| formula | case | functional | remark | D_0 [eV] |
|---|---|---|---|---|
| gas-phase dissociation GeCl2(NCMe) → GeCl2 + MeCN | NCMe: acetonitrile | B2GP-PLYP-D3(BJ)//ωB97X-D3(BJ) | not checked against measurements | 0.50 |
| gas-phase dissociation HfEtCl2 → HfCl2 + C2H5 | - | B2GP-PLYP-D3(BJ)//ωB97X-D3(BJ) | not checked against measurements; spin-contaminated | 2.91 |
| gas-phase dissociation GeMeF → GeMe + F | - | CCSD(T)//ωB97X-D3(BJ) | not checked against measurements | 5.46 |
| the gas-phase dissociation AlMe2(nBu) → AlMe2 + nBu | - | r2SCAN-D4//ωB97X-D3(BJ) | not checked against measurements | 3.05 |
| unimolecular gas-phase decomposition of Si(CF₃)F to SiF + CF₃ | - | CCSD(T)//ωB97X-D3(BJ) | not checked against measurements | 3.03 |
| gas-phase dissociation Sn(NEtMe)3 → Sn(NEtMe)2 + NEtMe | - | ωB97M-V//ωB97X-D3(BJ) | not checked against measurements | 0.75 |
| dissociation of RuOBr₃ into RuOBr₂ and Br in the gas phase | - | ωB97M-V//ωB97X-D3(BJ) | not checked against measurements; a ground state's spin is unsure | 1.66 |
| unimolecular gas-phase decomposition of Ru(CO)₄(N₂) to Ru(CO)₃(N₂) + CO | - | ωB97M-V//ωB97X-D3(BJ) | not checked against measurements | 1.11 |
| gas-phase dissociation SiMe2(nBu) → SiMe2 + nBu | - | CCSD(T)//ωB97X-D3(BJ) | not checked against measurements | 2.53 |
| gas-phase dissociation SiMe3Br → SiMe2Br + CH3 | - | r2SCAN-D4//ωB97X-D3(BJ) | not checked against measurements | 3.60 |
| CuBr + CuBr fragmentation channel of gas-phase (CuBr)2 | - | PBE0-D3(BJ)//ωB97X-D3(BJ) | not checked against measurements | 2.29 |
| gas-phase dissociation TaF4(OiPr) → TaF3(OiPr) + F | - | B2GP-PLYP-D3(BJ)//ωB97X-D3(BJ) | not checked against measurements | 6.11 |
| unimolecular gas-phase decomposition of Sb(SiH₃)₂ to Sb(SiH₃) + SiH₃ | - | B2GP-PLYP-D3(BJ)//ωB97X-D3(BJ) | not checked against measurements | 2.36 |
| the gas-phase dissociation RuOCl2 → RuOCl + Cl | - | ωB97M-V//ωB97X-D3(BJ) | not checked against measurements; a ground state's spin is unsure | 3.48 |
| dissociation of CH₃CCl₃ into CH₃CCl₂ and Cl in the gas phase | parent molecule: 1,1,1-trichloroethane | CCSD(T)//ωB97X-D3(BJ) | not checked against measurements | 3.14 |
| gas-phase dissociation Zr(OiPr)3 → Zr(OiPr)2 + OiPr | - | PBE0-D3(BJ)//ωB97X-D3(BJ) | not checked against measurements; a ground state's spin is unsure | 5.13 |
| gas-phase dissociation LaCp → La + Cp | - | r2SCAN-D4//ωB97X-D3(BJ) | not checked against measurements; a ground state's spin is unsure; an atom's spin-orbit lowering may be too small | 3.98 |
| dissociation of CH₂ClBr into CH₂Cl and Br in the gas phase | - | r2SCAN-D4//ωB97X-D3(BJ) | not checked against measurements | 2.58 |
| gas-phase dissociation V(NEtMe)2 → V(NEtMe) + NEtMe | - | r2SCAN-D4//ωB97X-D3(BJ) | not checked against measurements | 3.01 |
| gas-phase dissociation Ir(Me-amd)(CO)2 → Ir(CO)2 + Me-amd | Me-amd: N,N'-dimethylacetamidinato | r2SCAN-D4//ωB97X-D3(BJ) | not checked against measurements | 4.35 |
| unimolecular gas-phase decomposition of Zr(SH)₄ to Zr(SH)₃ + SH | - | r2SCAN-D4//ωB97X-D3(BJ) | not checked against measurements | 3.79 |
| gas-phase dissociation Ru(cod)(CO) → Ru(CO) + cod | cod: 1,5-cyclooctadiene | ωB97M-V//ωB97X-D3(BJ) | not checked against measurements | 2.49 |
| gas-phase dissociation SiF4(NHMe2) → SiF3(NHMe2) + F | - | ωB97M-V//ωB97X-D3(BJ) | not checked against measurements | 6.85 |
| dissociation of CoCl₂(AsH₃) into CoCl(AsH₃) and Cl in the gas phase | - | r2SCAN-D4//ωB97X-D3(BJ) | not checked against measurements | 3.56 |